Calculations on Zr2CaPbO6 (space group P4/mmm) with SCAN yield a calculated band gap of 3.17 eV.
Calculations on PbF2 (space group P4_2/mnm) with HSE06@PBE yield a calculated band gap of 4.79 eV. Experimentally, PbF2 (CaF2 type, Fm-3m) has a band gap of 5.0 eV (approximate).
With r2SCAN, we obtain for a two-dimensional crystal of MoSeTe a calculated band gap of 1.48 eV.
Calculations on Th2Zn17 (space group R-3m) with r2SCAN yield a calculated band gap of 0.00 eV.
With SCAN, we obtain for NiCoB (space group Fmmm) (at 16 GPa) a calculated band gap of 0.00 eV.
With TASK, we obtain for PtNa2Cl6 (space group Fm-3m) a calculated band gap of 2.23 eV.
With PBEsol, we obtain for Na2HCl (space group R-3m) (+1% biaxial strain in the (0001) plane) a calculated band gap of 3.84 eV.
With PBE, we obtain for InGaSeTe (space group P42/mcm) a calculated band gap of 0.00 eV.